{"formula": "phosphosilicate glass (P/Si molar ratio 0.125, simulated as Si32P4O74)", "case": "reaction P-O + H2O → P-OH + H-O of one molecule with one P-O bond, at one 1.56 Å bond picked for a low transition state, with the attacked P bonded to 4 O, and the leaving O to 1 P and 1 Si at an angle of 153° to the bond", "xc": "r²SCAN+rVV10", "remark": "this method missed its lab check on reaction energies; the glass is a bond-switching model", "reaction energy ΔE referenced to the isolated molecule and the bare glass, negative if favorable [eV]": -0.19}
{"formula": "buckled-dimer p(2×2) phase of the pristine Si(100) surface", "case": "etch step XeF2(g) → 2 F (each on 1 Si) + Xe (near the surface, with no covalent bond to it) (XeF2 breaking its Xe-F bond), 1.18 nm² cell", "xc": "rev-vdW-DF2//r²SCAN+rVV10", "remark": "not checked against measurements", "reaction energy from separated reactants to product [eV]": -7.58}
{"formula": "reaction Ru(acac)2(CO)2* + H* → Ru(acac)(CO)2* + Hacac* on Ru(10-15)", "case": "Hacac: acetylacetone (enol), acac: acetylacetonate", "xc": "RPBE//rev-vdW-DF2", "remark": "this method puts whole depositions too far uphill", "reaction energy with each species adsorbed separately [eV]": -2.42}
{"formula": "CH3OH(ads) → CH2OH(ads) + H(ads) on TiN(100) with mixed N/Ti termination", "xc": "optB88-vdW//rev-vdW-DF2", "remark": "not checked against measurements", "reaction energy with each species adsorbed separately [eV]": 0.90}
{"formula": "surface reaction SiH3CH3_ads → CH3_ads + SiH3_ads over Mo(110)", "xc": "optB88-vdW//rev-vdW-DF2", "remark": "not checked against measurements", "reaction energy with each species adsorbed separately [eV]": -0.48}
{"formula": "hydroxylated monoclinic ZrO2(-111), with 4.5 bridging OH per nm²", "case": "reaction [C2H3O2]* + Hf(NMe2)4 → NMe2* + [C2H3O2]Hf(NMe2)3* (Hf(NMe2)4 = tetrakis(dimethylamido)hafnium) at a full inhibitor layer of acetic acid (bound by AcOH + OH* → C2H3O2* + H2O; 4.5 per nm²), less one molecule per cell,, 1.33 nm² cell", "xc": "HSE06-D3(BJ)//r²SCAN+rVV10", "remark": "not checked against measurements; in the adsorbed product the ligand only bridges to the surface", "ΔE_r for forming the adsorbed products from the non-interacting reactants [eV]": -0.62}
{"formula": "cleavage of a bond to I in SiIN(C(CH3)(NCH3))(CH3)* forming SiN(C(CH3)(NCH3))(CH3)* and I* on δ-Ni2Si(100) with Ni termination (lattice constants b < a < c)", "xc": "rev-vdW-DF2", "remark": "not checked against measurements; an adsorbate has partly split; the surface itself rearranges", "reaction energy with each species adsorbed separately [eV]": -0.56}
{"formula": "amorphous WO3 with 4.1 OH per nm² (a model of tungsten's native oxide)", "case": "reaction aniline → C6H7N(H)* (in which the surface's O-H bond parts, with what it took from the surface in brackets), 1.46 nm² cell", "xc": "rev-vdW-DF2//r²SCAN+rVV10", "remark": "not checked against measurements; one patch of a glass that a learned potential made", "ΔE_r for forming the adsorbed products from the non-interacting reactants [eV]": -1.26}